Simulation summary

r2SCAN+rVV10 run on hydroxylated (111) face of MgO carrying 13.1 bridge-bonded OH groups per square nanometer, onto which 8.7 HCl per square nanometer have been adsorbed, 0.92 nm² slab cell (remark: a rebuilt layer, which a real surface needn't reach; from a provisional projection) finished: mean ICOHP of the intact back bonds to O before the modification (lifted surface Mg bonded to 3 Cl of the added atoms) = -1.52 eV, mean ICOHP of the intact back bonds to O after the modification (lifted surface Mg bonded to 3 Cl of the added atoms) = -1.29 eV
r2SCAN run on non-crystalline Ga-Zn oxide of metal composition Ga:Zn = 5:1, O atom (bonded to 3 Ga at 1.82 to 1.99 Å), defect-free, melt-quenched sample 6 (remark: such values missed their lab check; a learned potential made the glass; the sign means little, as η is near 1) finished: quadrupole coupling C_Q of ¹⁷O = 4.24 MHz, field-gradient asymmetry η = 0.99
ωB97M-V/SMD//B3LYP-D4 run on Si–Si scission by aqueous HF/H₃O⁺ in Si(SiH₃)₃-SiH₃ (Si cluster model), 3 additional explicit water molecules, 1 M preassociated etchant, direct pathway without adduct formation (remark: this method missed its lab check) finished: Gibbs energy of the reactant complex relative to the separated reactants (25 °C) = 32.4 kJ/mol, Gibbs energy of the transition state relative to the separated reactants (Si-F forms, Si-Si breaks and 3 H transfers, 25 °C) = 170.5 kJ/mol, Gibbs energy of the product complex relative to the separated reactants (25 °C) = -30.3 kJ/mol
harmonic transition-state theory on r2SCAN+rVV10//rev-vdW-DF2 run on the reaction SiH3CH3* → CH3* + SiH3* on Ru/Si-terminated CsCl-type RuSi(110) precovered with 8.2 CH3 per nm², 0.97 nm² cell (remark: the same calculation in rev-vdW-DF2 missed its lab check on clean surfaces' barriers; the saddle has no imaginary mode on a rigid slab; the surface itself rearranges; the layer rearranges into a higher form than its reference, and a lower one may exist; the saddle is mainly another motion than the bond's breaking) finished: log10 of the reaction probability per collision from the gas (300 °C, if the layer doesn't block it) = -22.5
r2SCAN+rVV10 on r2SCAN geometries run on SrO [Fm-3m], cleavage on the (211) plane, with a stepped cut in a cell of 7.30 × 8.94 Å (remark: not checked against measurements; may depend on the slab's thickness) finished: relaxed work of separation (both faces together, for the lowest structure found in r2SCAN) = 2.94 J/m²
r2SCAN run on Ru [P63/mmc], ordered alloy with Hf on 1 of 16 Ru sites, neutral Ru15Hf cell of symmetry P-6m2 finished: mean lattice constant a (of the host's cell) = 2.723 Å, mean lattice constant c (of the host's cell) = 4.320 Å
PBEsol run on nickel (Ni) [Fm-3m], kink on the close-packed B-type step (triangular microfacet) on the (111) surface, stepped and kinked (9 11 5) surface, not reconstructed, inter-kink distance = 6.1 Å, terrace width = 7.1 Å, at the Ni site coordinated by 8 atoms within 2.94 Å finished: outward displacement from the bulk site (normal to the vicinal surface) = -0.08 Å, mean change in its bond lengths from the bulk = -1.2 %, centre of its occupied d states (relative to the Fermi level) = -1.76 eV, atomic magnetic moment = 0.71 μB
ωB97M-V//ωB97X-D3(BJ) run on gas-phase abstraction Co(EtCp)2 + CH3 → Co(cyclo[C(CHCH3)CHCHCHCH])(EtCp) + CH4 (remark: this method missed its lab check on activation energies) finished: activation enthalpy at 298 K (from separated reactants, triplet path) = 31.8 kJ/mol
r2SCAN run on alpha-SnO [P4/nmm], N on O's site next to a vacancy of O, charge +1 (remark: such values missed their lab check, which had only other elements) finished: initial-state Sn 3d binding-energy shift from the perfect crystal (mean over 2 atoms 1.9 Å from the defect's centre) = 0.09 eV, initial-state Sn 3d binding-energy shift from the perfect crystal (mean over 2 atoms 3.2 Å from the defect's centre) = 0.07 eV, initial-state Sn 3d binding-energy shift from the perfect crystal (one atom 3.3 Å from the defect's centre) = 0.33 eV, initial-state Sn 3d binding-energy shift from the perfect crystal (one atom 3.4 Å from the defect's centre) = 0.31 eV, initial-state Sn 3d binding-energy shift from the perfect crystal (one atom 4.9 Å from the defect's centre) = 0.28 eV, initial-state Sn 3d binding-energy shift from the perfect crystal (mean over 2 atoms 5.6 Å from the defect's centre) = 0.30 eV
optB86b-vdW on r2SCAN geometries run on AlTi₂N [P6₃/mmc], Cr in an interstitial position (Crᵢ) finished: magnetic moment of Cr = 1.45 μB
dielectric-dependent r2SCAN hybrid on r2SCAN geometries run on aluminum nitride (AlN) [P6₃mc], Li interstitial at a threading edge dislocation, Burgers vector 1/3⟨11-20⟩, line along [0001], glide plane (1-100), core structure: 4 ring, one defect per 10.0 Å of line (remark: the same calculation in r2SCAN missed its lab check in Si; the clean core has a lower form, which was corrected for; the core shifts or is rebuilt, so it depends on the defects' spacing) finished: binding energy to the dislocation (positive if they attract, charge +1) = 1.64 eV
r2SCAN molecular dynamics run on WSe₂ (monolayer), one impact of a neutral 50 eV Ar atom, θi = 0°, aim point 0.1 Å off the centre of the largest gap between the top atoms, impact parameters 1.81 Å and 1.94 Å to two Se atoms at the top, T = 0 K (remark: not checked against measurements; one trajectory, not a mean) finished: number of the slab's bonds left broken = 0.00